| formula | symmetry | method | volume [Å^3/atom] |
|---|---|---|---|
| LiAlHf2O6 | Pmm2, #25 | r2SCAN | 13 |